DFT results

According to r2SCAN+rVV10, a C atom (in C5H5Zr; bonded to H, 2 C and Zr; one of 5 alike) of the adsorbed product of the step O-H* + (O)2Zr(C5H5)(NMe2)* → (O)3Zr(C5H5)* + HNMe2 (earlier: ZrCp(NMe2)3 binds at O-H and loses NMe2 as HNMe2, then the grafted group loses NMe2 as HNMe2 to another O-H) on amorphous SiO2 with 4.1 OH per nm² (coverage 0.69 per nm²) (remark: one small patch, and a learned potential made the glass; the surface is metastable, as it has a lower form; the product may have lower forms) has a carbon–hydrogen bond length of 1.08 Å, a C–C bond length of 1.41 Å, a carbon–zirconium bond length of 2.53 Å and a height z (z = 0 at the top heavy atom of the adsorbate-free surface) of 2.4 Å.
According to r2SCAN+rVV10, a C atom (bonded to 2 H, C and Zn, and to Hf of the surface) of intact adsorbed ZnEt2 on amorphous HfO2 with 6.7 F atoms/nm² (coverage 0.84 per nm²) (remark: one small patch, and a learned potential made the glass; the surface is metastable, as it has a lower form; a bond of the surface opens) has a carbon–hydrogen bond length of 1.10 Å, a C–C bond length of 1.53 Å, a carbon–zinc bond length of 2.00 Å, an interatomic distance of the C-Hf bond (adsorbate to substrate) of 2.59 Å and a height z (z = 0 at the top heavy atom of the adsorbate-free surface) of -0.1 Å.